Computed values

1. Sr2Mg3Ir2 [C2/m]: DFT (r2SCAN) shortest Mg–Ir distance 2.69 Å, shortest Sr–Ir distance 3.11 Å